DFT results

Compound; System; Method; Remark; Result
silicon (Si); point defect Sc_i, charge +1, spin 1, about C3v symmetry, nucleus: Si with 4 Si at 2.32 to 2.35 Å, 4.83 Å from the atom with the most spin, mean of 3 alike; DD-PBE0 on HSE06 geometries; the ground state is unsure; Voronoi spin population of the atom 0.006 electrons
indium zinc oxide (amorphous, 5 In per 1 Zn); "In atom (bonded to 6 O; 2.16 Å from the defect) at an O vacancy holding one H (charge +1; as H on metal; the missing O was bonded to 4 In; nearest metals In at 2.2 Å, In at 2.3 Å, In at 2.5 Å, In at 2.7 Å and Zn at 2.9 Å)"; r2SCAN; "such values missed their lab check, which had only other elements; a learned potential made the glass"; "QCC C_Q for In-115 -309 MHz; quadrupolar asymmetry 0.37"